Simulation summary

crystal	case	theory	remark	result
interstitial O defect near the a-Al$_{2}$O$_{3}$/β-Ga$_{2}$O$_{3}$ interface with (-201) orientation	0.7 Å into the β-Ga2O3 from interface 1, bonded to 1 Al + 1 Ga + 1 O at charge +1, bonded to 3 Al at charge -2	TASK	one site in one model; the defect moves or rebonds away from this site; its depth differs with its charge; the same calculation in HSE06 missed its lab check	transition level above valence band of β-Ga2O3 (0/-2) 2.28 eV
O vacancy near the amorphous SiO$_{2}$/β-Ga$_{2}$O$_{3}$(-201) interface	3.0 Å into β-Ga$_{2}$O$_{3}$ from interface 2, site bonded to 4 Ga	HSE06 hybrid DFT	one site in one model; a metastable level; includes a wider rearrangement of the stack; not converged with the cell's size; this method missed its lab check	transition level above valence band of β-Ga2O3 (+2/+1) 4.04 eV; transition level below conduction band of β-Ga2O3 (+2/+1) 0.16 eV; transition level above valence band of amorphous SiO2 (+2/+1) 4.42 eV; transition level below conduction band of amorphous SiO2 (+2/+1) 3.05 eV